With r²SCAN+rVV10, we obtain for a free-standing (001) film of 3 cation layers cut from tetragonal (P42/nmc) Hf0.5Zr0.5O2 (indexed on a 3.6 × 3.6 × 5.2 Å cell, Hf and Zr in alternate planes, bare) (remark: not checked against measurements) a mean bond length of O bound to 2 cations (at the surface) of 2.02 Å, a mean Bader charge of O bound to 2 cations (at the surface) of -1.27 e, a mean bond length of O bound to 4 cations (at the surface) of 2.25 Å, a mean Bader charge of O bound to 4 cations (at the surface) of -1.33 e, a mean bond length of O bound to 3 cations (at the surface) of 2.16 Å and a mean Bader charge of O bound to 3 cations (at the surface) of -1.33 e.